Computed values

We ran optB88-vdW+SOC on LiRuF6 in P312 and found that its maximum site-projected spin moment is 2.048 μ_B and its maximum absolute local orbital moment is 0.039 μ_B. When ZnCrP2O7 in P1 is calculated with HSE, the maximum site-projected spin moment is 3.713 μ_B. When Sc2Ni2Te in P-6m2, hexagonal (on the lattice of Y2Ni2Te) is calculated with HSE12s, the maximum site-projected spin moment is 0.891 μ_B. When CaReF6 in R-3 (+2% biaxial strain in the (11-20) plane) is calculated with HSEsol, the maximum site-projected spin moment is 1.777 μ_B.